First-principles data

When the band of the O-H stretch of hydrogen-bonded OH2 bonded to Al (the 3rd highest in wavenumber of 6 such; one mode per cell) on AlN(0001) with three OH and one H2O per four surface Al atoms (one adsorbate on each) (lateral cell size 1.0 nm²) is calculated with r2SCAN+rVV10 (remark: the slab has an unscreened polarization field; noisy force constants), the Cartesian force constant between the bond's two atoms (along the bond) is 30.9 eV/Å².